tantalum diarsenide in C2/m, uniaxially strained by +3% along [010] by PET-OMAD-S (machine-learned potential) => volume 18.0 Å3/atom